transition-state theory on r2SCAN+rVV10 run on TiN(111) capped with a complete NH layer in place of the next N layer, reaction N-H* + SiMe3(NMe2) → N-SiMe3* + HNMe2 (SiMe3(NMe2) = (dimethylamino)trimethylsilane), supercell area 0.93 nm², p_gas = 10 Pa (remark: not checked against measurements) finished: Arrhenius activation energy of desorption of the gaseous product (250 °C) = 0.36 eV, log10 of the prefactor of desorption of the gaseous product in s⁻¹ (250 °C) = 15.9, log10 of the rate constant of desorption of the gaseous product in s⁻¹ (250 °C) = 12.4
transition-state theory on r2SCAN+rVV10 run on amorphous SiO₂ with 4.1×10¹⁴ OH/cm², reaction O-H* + Hf(OtBu)4 → O-Hf(OtBu)3* + tBuOH (Hf(OtBu)4 = tetrakis(tert-butoxo)hafnium) at a full inhibitor layer of acetic acid (bound by AcOH + OH* → C2H3O2* + H2O; 3.4 per nm²), less one molecule per cell,, supercell area 1.45 nm², p_gas = 10 Pa (remark: not checked against measurements; one patch of a glass that a learned potential made; the separated products may be too high; the slab has a lower form; with estimated vibrations) finished: Arrhenius activation energy of desorption of the gaseous product (250 °C) = 0.51 eV, log10 of the prefactor of desorption of the gaseous product in s⁻¹ (250 °C) = 15.4, log10 of the rate constant of desorption of the gaseous product in s⁻¹ (250 °C) = 10.5